DFT results

According to GGA-PBEsol, a (001) slab of cementite-type Cr3C (8.9 Å film) has a D(E) averaged from about 0.2 eV below to about 0.2 eV above E_F of 0.844 states/eV per atom.

According to r²SCAN, Cd substituting for Mg in MgCuIn4 (space group I4/mcm) (1 in 4) has a D(E) averaged from about 0.4 eV below to about 0.4 eV above E_F of 0.285 states/eV per atom.

According to r²SCAN, triclinic Sr8Si3GeO16 (space group P1, #1) has an energy relative to the composition-weighted average of Sr2SiO4 and Sr2GeO4 in their P21/c forms of 3.022 meV/atom.

According to r²SCAN, a neutral Co vacancy (site 1 of 2) in IrRhCoAl3 (space group Pmm2) (48-atom cell) has a D(E) averaged from about 0.4 eV below to about 0.4 eV above E_F of 0.246 states/eV per atom, a spin polarization near E_F of 24.74 % and a largest atomic spin magnetic moment of 0.826 μB.

At the DFT-LDA level, a (10-10) slab of hexagonal NaGeSb (space group P63mc, #186) (7.0 Å film) (remark: doubtful: it includes the strain energy of another functional's geometry) shows a surface energy σ of 0.66 J/m2.

At the HSE level, Mg substituting for Pt in CoPt3 (space group Pm-3m) (1 in 24) (remark: doubtful) shows a total magnetization of the cell of 22.98 μB.

At the r²SCAN level, a (100) slab of tetragonal Cs2TeCl4Br2 (space group I4/mmm, #139) (11.3 Å film) shows an EA of 3.86 eV.

According to SevenNet-l3i5 (machine-learned potential), the (110) surface of RhPdZnGa (space group P4mm) (8.6 Å film) has a surface energy σ of 1.13 J/m2.